Q: What does DFT (PBEsol) give for monoclinic RbK2InCl4 (P2/m) (under biaxial strain of -1.5% in the (001) plane)?
A: The energy relative to the unstrained structure is 1.001 meV/atom and the mean biaxial stress (tension positive) is -0.341 GPa.

Task: estimate the MACE-MPA-0 (machine-learned potential) result for tetragonal ordered Ta0.5Nb0.5CoSi (P-4m2) (under biaxial strain of -0.75% in the (001) plane).
Answer: energy relative to the unstrained structure 1.605 meV/atom and mean biaxial stress (tension positive) -2.256 GPa

Q: What does DFT-LDA give for monoclinic SnCl2 (C2/m) ((100) biaxial strain, ε_∥ = +2.4%, ε_⊥ = 0)?
A: The energy relative to the unstrained structure is 6.830 meV/atom and the mean biaxial stress (tension positive) is 1.700 GPa.

Task: estimate the DFT-LDA result for VCoSi (F-43m) (+1.6% biaxial strain in the (001) plane).
Answer: energy relative to the unstrained structure 7.672 meV/atom and mean biaxial stress (tension positive) 6.075 GPa

Task: estimate the r2SCAN meta-GGA result for rhombohedral CaZn3SeTe3 (R3m) (under biaxial strain of -1.6% in the (0001) plane).
Answer: energy relative to the unstrained structure 4.199 meV/atom and mean biaxial stress (tension positive) -1.424 GPa

Task: estimate the HSE06 hybrid DFT result for Heusler MnFe2Si (uniaxial [001] strain of +0.75%) (remark: doubtful).
Answer: energy relative to the unstrained structure -16.22 meV/atom and uniaxial normal stress (compression negative) -12.23 GPa

Task: estimate the DFT (PBEsol) result for ScInAl2N4 (P2/m) (-1% biaxial strain in the (001) plane).
Answer: energy relative to the unstrained structure 3.590 meV/atom and mean biaxial stress (tension positive) -5.516 GPa

Task: estimate the DFT (PBEsol) result for tetragonal Cs2AgCl7 (I4/mmm) (uniaxial [001] strain of +2.4%).
Answer: energy relative to the unstrained structure 1.723 meV/atom and uniaxial normal stress (compression negative) 0.735 GPa